reaction Ni(Me-amd)2* → Ni(Me-amd)* + Me-amd* on Al/Ni-terminated NiAl(110) precovered with 11.0 H per nm², 1.64 nm² cell, Me-amd: N,N'-dimethylacetamidinate | rev-vdW-DF2 (remark: the barrier may be far too high, as the path may not begin at the reactant's lowest pose) | Ni-N bond length in the transition state (breaking bond) 2.15 Å | abs(ν<sub>imag</sub>) at the TS, rigid slab 43 cm^-1 | net Bader charge on the adsorbate in the activated complex -1.39 e | ΔZPE‡ (forward) -0.05 eV
reaction Ni(iPr-amd)2* + H* → Ni(iPr-amd)* + HiPr-amd* on Ni/Si-terminated NiSi(111), HiPr-amd: N,N'-diisopropylacetamidine, iPr-amd: N,N'-diisopropylacetamidinate | rev-vdW-DF2 (remark: the surface itself rearranges) | Ni-N bond length in the transition state (breaking bond) 3.34 Å | d(N–H) at the transition state for the incipient bond 1.39 Å | abs(ν<sub>imag</sub>) at the TS, rigid slab 1297 cm^-1 | net Bader charge on the adsorbate in the activated complex -1.33 e | ΔZPE‡ (forward) -0.08 eV
reaction Ni(iPr-amd)* + H* → Ni* + HiPr-amd* on Al-terminated Ni2Al3(10-11), HiPr-amd: N,N'-diisopropylacetamidine, iPr-amd: N,N'-diisopropylacetamidinate | rev-vdW-DF2 | Ni-N bond length in the transition state (breaking bond) 3.11 Å | d(N–H) at the transition state for the incipient bond 1.33 Å | abs(ν<sub>imag</sub>) at the TS, rigid slab 1330 cm^-1 | net Bader charge on the adsorbate in the activated complex -2.82 e | ΔZPE‡ (forward) -0.04 eV